With GGA-PBE, we obtain for ScInGa2N4 (Pm) (+4.5% uniaxial strain along [100]) a lattice constant a of 5.615 angstrom, a b-axis lattice constant of 3.344 angstrom, a cell length c of 5.856 angstrom, a ρ_calc of 5.365 g/cc, an average nearest-neighbor distance ⟨d_NN⟩ of 2.018 angstrom and a shortest Ga–neighbor distance in the first coordination shell of 1.959 angstrom.
With GGA-PBEsol, we obtain for GaAl2AsSb2 (No. 44) (remark: without LO-TO splitting) a highest Γ-point phonon frequency of 347 cm-1.
Calculations on Ba2ZrTiO6 (No. 25) ((010) in-plane biaxial strain of -0.5%) with vdW-DF-cx (remark: doubtful) yield a harmonic mean of the directional hole effective masses of 1.253 mₑ.
Calculations on WCrO6 (No. 123) with GGA-PBE yield a spin polarization near E_F of -37.98 %.
Calculations on 6H-SiC (initial structure: P63mc) with GW (G₀W₀@PBEsol) yield a calculated band gap of 2.92 eV. Measurements on it find a band gap of 3.0 eV (6H, 298 K).
With GGA-PBE, we obtain for Ta2O5 (No. 25) ((001) in-plane biaxial strain of +2%) a lattice constant a of 3.943 angstrom, a b-axis lattice constant of 7.565 angstrom, a cell length c of 6.163 angstrom, a ρ_calc of 7.982 g/cc, an average nearest-neighbor distance ⟨d_NN⟩ of 1.964 angstrom and a shortest Ta–neighbor distance in the first coordination shell of 1.929 angstrom. Measurements on unstrained Ta2O5 (phase not stated) find a density of 8.2 g/cm³ (printed as specific gravity).
Calculations on Cr2OTeBr2 (Pmm2) with rev-vdW-DF2 yield a net spin moment of 1.08 Bohr magnetons per atom.
Calculations on HfTiV2O8 (Cm) with GGA-PBE yield a net spin moment of 0.17 Bohr magnetons per atom.